With r2SCAN on r2SCAN+rVV10 geometries, we obtain for a surface Cu atom (bonded to 8 Cu, and to Ti of the adsorbate; level with the adsorbate-free surface's top heavy atom; one of 3 alike) beside the adsorbed product of the step Ti(NMe2)4 → Ti(NMe2)3* + NMe2* on bare Cu(100) surface (coverage = 0.99/nm2) (remark: the product may have lower forms) a Bader charge of Cu (ground state) of -0.12 e, a Bader charge of Cu (with the core hole, counting its charge) of 0.34 e and a range of the initial-state Cu 2p3/2 shifts over the like atoms (highest less lowest) of 0.20 eV.

Calculations on Cu migration by the vacancy mechanism in Ru2Al3 [I4/mmm] (on Al's site, paired with a vacancy of Al) with r2SCAN yield a Bader charge of Cu (at the transition state) of -0.57 e, a magnetic moment of Cu (at the transition state) of 0 μB, a relaxation volume (at the transition state) of -8.4 Å³, a shortest Cu-Al distance (at the transition state) of 2.45 Å and a shortest Cu-Ru distance (at the transition state) of 2.56 Å.

Calculations on a pair made of Te incorporated on the As sublattice and Cu incorporated on the Ga sublattice (Te$_{\mathrm{As}}$–Cu$_{\mathrm{Ga}}$) in cubic GaAs (charge -1, atom: Cu with 3 As at 2.34 Å and 1 Te at 2.56 Å, part of the defect) with r2SCAN yield a Bader charge of Cu (ground state) of 0.17 e.

With r2SCAN, we obtain for Cu incorporated on the Nb sublattice (Cu$_{\mathrm{Nb}}$) in hexagonal NbSi$_{2}$ [P6$_{2}$22] a Bader charge of Cu of 0.07 e, a magnetic moment of Cu of 0 μB, a relaxation volume of -2.3 Å³, a shortest Cu-Si distance of 2.53 Å and a shortest Cu-Nb distance of 3.08 Å.

With r2SCAN, we obtain for cleavage along a (111) plane doped with Cu at Ir sites in cubic Ir [Fm-3m] (copper sheet concentration 3.91/nm², equivalent to 1 in every 4 primitive planar cells, neutral supercell, split at an interlayer distance of 2.22 Å and then relaxed, Cu on the exposed face) a Bader charge of Cu of 0.36 e, a shortest Cu-Ir distance of 2.72 Å and a height of Cu above the outermost host atom of 0.11 Å.